FeNbSe4 (Cm), +0.5% biaxial strain in the (100) plane by PBE+rVV10L → density of states at the Fermi level 0.326 states/eV per atom
ordered Sn0.375Si0.625 (Pm, monoclinic), in the unit cell of Ge3Si5 by r²SCAN → mean distance to the nearest neighbour 2.304 Å, mean distance from the Sn site to its 4 nearest neighbours 2.477 Å
GeSi4C7 (P-6, hexagonal) by HSE06@PBE → calculated band gap 0.80 eV
Fe3V2Sn3 (Ibam, orthorhombic) by GGA-PBE → formation energy 0.23 eV per atom
HfSn2PtSe8 (C2/m, monoclinic) by MACE-MPA-0 (machine-learned potential) → lowest optical phonon at the zone centre (negative if imaginary) -29.85 cm⁻¹
Zn2CdGa2GeO8 (Cm, monoclinic), uniaxial [010] strain of -0.5% by GGA-PBE → energy relative to the unstrained cell 0.151 meV/atom, uniaxial stress, positive in tension -0.703 GPa
HfSiC2 (P3m1, trigonal) by DFT-LDA (remark: doubtful) → hole mass (harmonic mean over directions) 1.300 m_e
ordered MgSe0.4Te0.6 (R3m, rhombohedral) by PET-MAD-S 1.6 (machine-learned potential) → elastic constant C44 12.92 GPa, Poisson's ratio (Hill average) 0.332, longitudinal speed of sound in a polycrystal 4.068 km/s, transverse speed of sound in a polycrystal 2.042 km/s, elastic Debye temperature 218.0 K